First-principles data

(1 0 0) Fe5B2 surface (Cmmm), 5.8 Å film
functional: HSE06 hybrid DFT
computed band gap: 0.00 eV

CoPt2Ni4 (R3m), (11-20) surface, 6.5 Å film
functional: r2SCAN meta-GGA
net moment: 0.89 μB per atom

Ca3Zn8In3 (C2/m)
functional: r2SCAN meta-GGA
density of states within about 0.4 eV of the Fermi level: 0.352 states/eV per atom

CoCuF6 (C2/m), Cd atom occupying a Cu lattice site (Cd_Cu), 1 in 4
functional: HSE06 hybrid DFT
largest spin moment on one atom: 3.264 μB

Nb4Co3Rh (Fmm2)
functional: r2SCAN meta-GGA
density: 9.364 g/cm³
mean distance to the nearest neighbour: 2.629 Å
lattice constant a: 5.489 Å
lattice constant b: 8.874 Å
lattice constant c: 9.485 Å
mean distance from Rh to its 12 nearest neighbours: 2.733 Å

La3Ag3In (P-1), Pb atom occupying an Ag lattice site (Pb_Ag) (next to 1 Ag, 1 In and 7 La), 1 in 12
functional: r2SCAN+SOC
density of states within about 0.4 eV of the Fermi level: 1.008 states/eV per atom

Pt3SeS5 (Cm)
functional: rev-vdW-DF2
remark: doubtful
mean electron mass: 0.27 electron masses

ordered Sn0.375Ge0.625Se0.375Te0.625 (Pm), neutral Te-site vacancy (V_Te) (site 5 of 5), 32-atom cell, from the pure elements
functional: HSE06 hybrid DFT
remark: doubtful: it includes the strain energy of another functional's geometry
defect formation energy: 1.10 eV